Calculated properties

When orthorhombic ZrCu2Ni2Ga (Imm2) is calculated with r²SCAN, the longest distance from Ga to its first shell of neighbours is 2.992 Å.
We ran r²SCAN on orthorhombic InGaPAs (Pmm2) (-3.6% [001] uniaxial strain) and found that its longest distance from Ga to its first shell of neighbours is 2.458 Å and its mean transverse strain is 1.270 %.
When β-Ga2Se3 ((001) in-plane biaxial strain of +1.6%) is calculated with r²SCAN, the longest distance from Ga to its first shell of neighbours is 2.484 Å and the strain normal to the (001) plane is -0.487 %.
We ran r²SCAN on monoclinic GaAl3N4 (Cm) ((001) in-plane biaxial strain of -1%) and found that its longest distance from Ga to its first shell of neighbours is 1.946 Å and its strain normal to the (001) plane is 0.672 %.
When orthorhombic Ga5AlP4Sb2 (Pmm2) ((001) in-plane biaxial strain of -0.75%) is calculated with HSE, the longest distance from Ga to its first shell of neighbours is 2.601 Å and the strain normal to the (001) plane is 0.647 %.
We ran r²SCAN on Fe5Ga (Cmmm) (+0.8% biaxial strain in the (001) plane) and found that its longest distance from Ga to its first shell of neighbours is 3.028 Å and its strain normal to the (001) plane is -1.238 %.
We ran r²SCAN on orthorhombic ScGa2AlN4 (Cmmm) ((010) in-plane biaxial strain of +2%) and found that its longest distance from Ga to its first shell of neighbours is 2.179 Å and its strain normal to the (010) plane is -1.641 %.
When monoclinic AlInGa2N2As2 (Pm) ((001) in-plane biaxial strain of +4.5%) is calculated with r²SCAN, the longest distance from Ga to its first shell of neighbours is 2.071 Å and the strain normal to the (001) plane is -2.967 %.
When monoclinic ScGaN2 (P2/m) ((100) in-plane biaxial strain of -2.4%) is calculated with HSE, the longest distance from Ga to its first shell of neighbours is 2.228 Å and the strain normal to the (100) plane is 1.683 %.
When monoclinic Ag2Ga2STe3 (C2) (at 4.5 GPa) is calculated with HSE, the longest distance from Ga to its first shell of neighbours is 2.580 Å and the change in volume is -8.079 %.
When monoclinic BiGaO3 (Cm) ((001) in-plane biaxial strain of +1%) is calculated with HSE, the longest distance from Ga to its first shell of neighbours is 2.011 Å and the strain normal to the (001) plane is -0.784 %.
We ran r²SCAN on orthorhombic Mn4GaAl (Cmmm) ((001) in-plane biaxial strain of -2.4%) and found that its longest distance from Ga to its first shell of neighbours is 2.779 Å and its strain normal to the (001) plane is 1.558 %.